At the r²SCAN+rVV10 level, BiThNTe2 in P4/nmm, tetragonal shows an electron mass (in the ab plane) of 0.12 m_e and an electron mass (along c) of 13 m_e. At the r²SCAN+rVV10 level, C7H7Br2N in P21/c, monoclinic shows an electron mass (at 7° from [101]) of 0.82 m_e, an electron mass (at 8° from [10−1]) of 3.0 m_e and an electron mass (along b) of 3.3 m_e. At the r²SCAN+rVV10 level, K2PmSmTe4 in P2/m, monoclinic shows an electron mass (at 2° from the normal to the ab plane) of 0.72 m_e and an electron mass (across that direction) of 0.42 m_e. At the r²SCAN+rVV10 level, C10H18N2O8Zn in P21/c, monoclinic shows an electron mass (along b) of 15 m_e and an electron mass (along c) of 31 m_e. At the r2SCAN level, CsTl2YF6 in R-3, rhombohedral shows an electron mass (in the ab plane) of 0.71 m_e and an electron mass (along c) of 0.52 m_e. According to r²SCAN+rVV10, Na2HfGeTe4 in P2/m, monoclinic has an electron mass (along b) of 0.18 m_e, an electron mass (at 2° from [101]) of 0.85 m_e and an electron mass (along [10−1]) of 21 m_e. At the r²SCAN+rVV10 level, Rb2BaU2S7 in I4/mmm, tetragonal shows an electron mass (in the ab plane) of 4.8 m_e. At the r²SCAN+rVV10 level, RbPuI4 in C2/m shows an electron mass (along b) of 2.5 m_e. According to r²SCAN+rVV10, CsK3Na2Sb2 in P3m1, trigonal has an electron mass (in the ab plane) of 0.17 m_e and an electron mass (along c) of 0.21 m_e. At the r²SCAN+rVV10 level, Na3PmCl6 in R3, rhombohedral shows an electron mass (in the ab plane) of 3.5 m_e and an electron mass (along c) of 11 m_e. According to r²SCAN+U+rVV10, Ca3FeCl8 in C222, orthorhombic has an electron mass (along b) of 17 m_e and an electron mass (along a) of 32 m_e. At the r²SCAN+rVV10 level, C14H21N3OS in P-1, triclinic shows an electron mass (at 13° from the normal to the bc plane) of 2.0 m_e and an electron mass (at 11° from b) of 6.9 m_e. According to r2SCAN, Ag3Rh(PO4)2 in C2/m, monoclinic has an electron mass (at 20° from the normal to the ab plane) of 0.51 m_e, an electron mass (along b) of 0.61 m_e and an electron mass (at 19° from [10−1]) of 0.86 m_e. According to r2SCAN, Ti2Pd2GaSb in I-42d, tetragonal has an electron mass (in the ab plane) of 1.1 m_e and an electron mass (along c) of 1.3 m_e. According to r2SCAN, rankinite (tricalcium disilicate) has an electron mass (at 4° from a) of 0.54 m_e, an electron mass (along b) of 0.56 m_e and an electron mass (at 4° from the normal to the ab plane) of 0.57 m_e. At the r2SCAN level, Cs3AcSb2O8 in P-3m1, trigonal shows an electron mass (in the ab plane) of 0.50 m_e and an electron mass (along c) of 0.46 m_e. According to r²SCAN+rVV10, Na3Sr2US6 in C2/m, monoclinic has an electron mass (along b) of 5.3 m_e and an electron mass (along a) of 9.6 m_e. At the r²SCAN+U+rVV10 level, ordered Zr0.5Ti0.5Br2 in Cm, monoclinic shows an electron mass (along b) of 2.1 m_e and an electron mass (along c) of 19 m_e. At the r²SCAN+rVV10 level, C14H8Cl2N4 in P21/c shows an electron mass (along a) of 4.7 m_e. According to r2SCAN, NaAlOSe in Pmc21, orthorhombic has an electron mass (along a) of 0.27 m_e, an electron mass (along b) of 0.32 m_e and an electron mass (along c) of 0.35 m_e. At the r2SCAN level, SrP3 in C2/m, monoclinic shows an electron mass (along b) of 0.21 m_e, an electron mass (at 6° from the normal to the ab plane) of 0.59 m_e and an electron mass (at 6° from a) of 1.3 m_e. According to r²SCAN+rVV10, Ba2SmInTe5 in Cmc21, orthorhombic has an electron mass (along a) of 0.15 m_e, an electron mass (along c) of 0.26 m_e and an electron mass (along b) of 1.0 m_e. At the r2SCAN level, FeGeOSe in P212121 shows an electron mass (along c) of 0.73 m_e, an electron mass (along b) of 0.98 m_e and an electron mass (along a) of 1.3 m_e. At the r2SCAN level, RbSr4(BO3)3 in Ama2, orthorhombic shows an electron mass (along b) of 0.45 m_e, an electron mass (along a) of 0.49 m_e and an electron mass (along c) of 0.56 m_e.